First-principles data

Crystal; Symmetry; Functional; Real part of the dielectric function at 633 nm; Imaginary part of the dielectric constant at a wavelength of 633 nm
HfZr2Ni4Ge4; Immm; DFT-r2SCAN; 5.9; 21
YNi4B (yttrium nickel boride); P6/mmm; DFT-r2SCAN; -6.8; 26
MgZrZn2; P4/mmm; DFT-r2SCAN; 3.4; 15
Y8GeAs3Te3; R-3m; r²SCAN+rVV10; 5.5; 6.3
intermetallic Ba2RhPdIn4; Amm2; DFT-r2SCAN; -2.1; 15
intermetallic CaAuGa3; I4mm; DFT-r2SCAN; -4.7; 25
intermetallic ScZnInSn; Pmmm; DFT-r2SCAN; -14; 26
Sc3SeS2; Immm; DFT-r2SCAN; -5.4; 3.0
Ti5AlSb3 (titanium aluminum antimonide); P63/mcm; DFT-r2SCAN; -0.66; 18
intermetallic LaMg4Ag5; P4/mmm; DFT-r2SCAN; -14; 16
intermetallic Rh4Sn5; Fmmm; DFT-r2SCAN; -1.6; 22
intermetallic Y2MgNi2; P4/mbm; DFT-r2SCAN; -8.7; 18
Ca4Au3Ge (calcium gold germanide); I4/mmm; DFT-r2SCAN; -12; 7.8
intermetallic InGa3Sn3; R-3; DFT-r2SCAN; -38; 31
intermetallic ZrPd2Pt5; I4/mmm; DFT-r2SCAN; -15; 32
intermetallic ScRhPdAl; F-43m; DFT-r2SCAN; -3.9; 9.1
intermetallic Sc2ZrRh; Imm2; DFT-r2SCAN; -1.8; 18
intermetallic Au5Zn6Ga; Cmmm; DFT-r2SCAN; -20; 20
Nb12Sn3Sb (niobium tin antimonide); Pmmm; DFT-r2SCAN; 1.5; 27
intermetallic Sr2ZnGa; P21/m; DFT-r2SCAN; -3.8; 9.7
intermetallic Mg3Au4Al2; C2/m; DFT-r2SCAN; -14; 21
Ag6AuGa; P4/mmm; DFT-r2SCAN; -22; 7.9
Y2TeSe; R3m; r²SCAN+rVV10; -6.7; 9.0
intermetallic Ta6NbGa; Pm-3; DFT-r2SCAN; -6.0; 25